Computed values

PBE0-D3(BJ)//ωB97X-D3(BJ) predicts that the reactant complex (RC) for the abstraction Ti(CH3)Cl3(g) + SiH3(g) → Ti(CH3)Cl2(g) + SiH3Cl(g) (doublet) (remark: not checked against measurements) has an enthalpy change from the free reactants at 298 K of -20.6 kJ/mol.

ωB97M-V//ωB97X-D3(BJ) gives the reactant complex of the gas-phase protolysis W((CH3)3CN)2(N(CH3)2)2 + HCOOH → W((CH3)3CN)2(N(CH3)2)(HCOO) + HN(CH3)2 (singlet) (remark: not checked against measurements) an enthalpy change from the free reactants at 298 K of -39.6 kJ/mol.

r²SCAN-D4//ωB97X-D3(BJ) predicts that the reactant complex of the gas-phase protolysis WH2Cp2 + HBr → WHCp2Br + H2 (singlet) (remark: not checked against measurements) has an enthalpy change from the free reactants at 298 K of -39.4 kJ/mol.

ωB97M-V//ωB97X-D3(BJ) predicts that the reactant complex of the gas-phase ligand exchange Co(tmeda)Cl2 + SiH2I2 → Co(tmeda)ClI + SiH2ClI (quartet; tmeda: tetramethylethylenediamine) (remark: not checked against measurements) has an enthalpy change from the free reactants at 298 K of -27.2 kJ/mol.

PW6B95-D3(BJ)//ωB97X-D3(BJ) gives the prereaction complex for gas-phase formation of Ti(CH3O)3I and HI from Ti(CH3O)2I2 and CH3OH by protonolysis (singlet) (remark: not checked against measurements) an enthalpy change from the free reactants at 298 K of -53.2 kJ/mol.

ωB97M-V//ωB97X-D3(BJ) predicts that the product complex of the gas-phase abstraction Ir(EtCp)(CO)2 + O → Ir(cyclo[C(CHCH3)CHCHCHCH])(CO)2 + OH (triplet) (remark: not checked against measurements) has an enthalpy change from the free reactants at 298 K of -117.4 kJ/mol.

ωB97M-V//ωB97X-D3(BJ) predicts that the gas-phase complex formed between InF3 and (CH3)3CNH2 before protolysis releases HF and leaves In((CH3)3CNH)F2 (singlet) (remark: not checked against measurements) has an enthalpy change from the free reactants at 298 K of -165.7 kJ/mol.

r²SCAN-D4//ωB97X-D3(BJ) predicts that the prereaction complex for gas-phase formation of Al(CH3S)Cl2 and HCl from AlCl3 and CH3SH by protonolysis (singlet) (remark: not checked against measurements) has an enthalpy change from the free reactants at 298 K of -102.7 kJ/mol.

ωB97M-V//ωB97X-D3(BJ) gives the product complex of the gas-phase protolysis RuCp2 + PH3 → Ru(PH2)Cp + CpH (singlet) (remark: not checked against measurements) an enthalpy change from the free reactants at 298 K of 86.3 kJ/mol.

PW6B95-D3(BJ)//ωB97X-D3(BJ) predicts that an intermediate of the gas-phase ligand exchange Sc(Me-amd)3 + BH3 → ScH(Me-amd)2 + BH2N(C(CH3)(NCH3))(CH3) (singlet, with both the old and the new bonds; Me-amd: N,N'-dimethylacetamidinate) (remark: not checked against measurements) has an enthalpy change from the free reactants at 298 K of -199.8 kJ/mol.

r²SCAN-D4//ωB97X-D3(BJ) gives the post-reactive complex for HfHCl3 + SiH4 → HfH2Cl2 + SiH3Cl (ligand exchange, gas phase) (singlet) (remark: not checked against measurements) an enthalpy change from the free reactants at 298 K of 97.9 kJ/mol.

ωB97M-V//ωB97X-D3(BJ) gives the initial complex of Ta(CH3)3Cl2 with AlCl3 on the gas-phase ligand-exchange pathway to Ta(CH3)2Cl3 + Al(CH3)Cl2 (singlet) (remark: not checked against measurements) an enthalpy change from the free reactants at 298 K of -74.7 kJ/mol.

PBE0-D3(BJ)//ωB97X-D3(BJ) gives the reactant complex of the gas-phase abstraction Co(acac)2 + Cl → Co(CH3C(O)CHC(CH2)O)(acac) + HCl (quintet; acac: acetylacetonate) (remark: not checked against measurements) an enthalpy change from the free reactants at 298 K of -134.2 kJ/mol.

ωB97M-V//ωB97X-D3(BJ) gives the reactant complex of the gas-phase ligand exchange Ru(acac)3 + BH3 → RuH(acac)2 + BH2OC(CH3)(CHC(CH3)(O)) (doublet; acac: acetylacetonate) (remark: not checked against measurements) an enthalpy change from the free reactants at 298 K of -73.0 kJ/mol.

PW6B95-D3(BJ)//ωB97X-D3(BJ) predicts that an intermediate of the gas-phase ligand exchange Zr(CH3)F3 + Al(CH3)3 → Zr(CH3)2F2 + Al(CH3)2F (singlet, with both the old and the new bonds, off the path) (remark: not checked against measurements) has an enthalpy change from the free reactants at 298 K of -85.6 kJ/mol.

PBE0-D3(BJ)//ωB97X-D3(BJ) gives the product complex of the gas-phase ligand exchange SnHCl + AlH3 → SnH2 + AlH2Cl (singlet) (remark: not checked against measurements) an enthalpy change from the free reactants at 298 K of -181.4 kJ/mol.